Calculated properties

| Crystal | System | Method | Remark | Fermi-level-referenced band shift from the defect at cation plane 1 [eV] | Fermi-level-referenced band shift from the defect at cation plane 2 [eV] | Fermi-level-referenced band shift from the defect at cation plane 3 [eV] | Fermi-level-referenced band shift from the defect at cation plane 4 [eV] | Fermi-level-referenced band shift from the defect at cation plane 5 [eV] | Fermi-level-referenced band shift from the defect at cation plane 6 [eV] |
|---|---|---|---|---|---|---|---|---|---|
| wurtzite Al$_{0.67}$Sc$_{0.33}$N(0001) film sandwiched between Ti-terminated TiN(111) electrodes under short-circuit conditions | 8 cation planes thick, ordered alloy with zigzag chains of the rarer cation, rock-salt TiN strained to fit the film, abrupt single-domain model, polarized from bottom to top, with one N vacancy in the outermost layer at the bottom interface, one per 55 Å², neutral cell, planes counted from the interface that the polarization points away from | r2SCAN+rVV10 | not checked against measurements; the electrode is strained by up to 5.6% | 0.09 | -0.07 | -0.08 | -0.05 | -0.03 | -0.02 |
| short-circuited TiN(111)/Hf$_{0.5}$Zr$_{0.5}$O$_2$(001)/TiN(111) capacitor with a polar Pca2_1 film and Ti-terminated electrodes | 8 cation planes thick, ordered alloy, rock-salt TiN strained to fit the film, abrupt single-domain model, polarization counted from cubic fluorite, polarized from bottom to top, with one added H atom between cation planes 5 and 6 from the bottom, one per 79 Å², neutral cell, planes counted from the interface that the polarization points away from | r2SCAN+rVV10 | not checked against measurements; the film became distorted at an interface | 0.02 | 0.10 | 0.17 | 0.23 | 0.28 | 0.13 |
| wurtzite AlN(0001) capacitor with shorted RuAl(110) electrodes | 8 cation planes thick, CsCl-type RuAl strained to fit the film, abrupt single-domain model, polarized from bottom to top, with one N vacancy in the outermost layer at the top interface, one per 83 Å², neutral cell, planes counted from the interface that the polarization points away from | r2SCAN+rVV10 | not checked against measurements; the electrode is strained by up to 6.2%; an electrode reconstructed | -0.04 | -0.13 | -0.22 | -0.32 | -0.41 | -0.46 |
| wurtzite-phase Al$_{0.67}$Sc$_{0.33}$N(0001) layer between two rhodium (111) contacts held at the same potential | 8 cation planes thick, ordered alloy with zigzag chains of the rarer cation, fcc Rh strained to fit the film, abrupt single-domain model, polarized from bottom to top, with one N moved from the film's outermost layer into the electrode at the bottom interface, one per 83 Å², neutral cell, planes counted from the interface that the polarization points away from | r2SCAN+rVV10 | not checked against measurements | -0.21 | -0.09 | -0.05 | -0.05 | -0.05 | -0.04 |
| ferroelectric o-phase (Pca21) Hf$_{0.5}$Zr$_{0.5}$O$_2$ (001) layer between two grounded Mo (110) contacts | thickness 8 cation planes, ordered alloy, bcc Mo electrodes strained onto the film, abrupt single-domain, P with respect to cubic fluorite, polarized bottom→top, an extra O atom sitting between cation planes 1 and 2 counted from the bottom, one per 79 Å², no net cell charge, planes counted from the interface the polarization points away from | r2SCAN+rVV10 | not checked against measurements; the defect may be spread over several sites | 0.22 | 0.33 | 0.38 | 0.42 | 0.33 | 0.23 |
| ferroelectric orthorhombic (Pca2_1) HfO$_2$(001) sandwiched between RhAl(110) electrodes under short-circuit conditions | 8 cation planes thick, CsCl-type RhAl strained to fit the film, abrupt single-domain model, polarization counted from cubic fluorite, polarized from bottom to top, with one O moved from the film's outermost layer into the electrode at the top interface, one per 79 Å², neutral cell, planes counted from the interface that the polarization points away from | r2SCAN+rVV10 | not checked against measurements; an electrode reconstructed | -0.03 | -0.06 | -0.09 | -0.12 | -0.15 | -0.17 |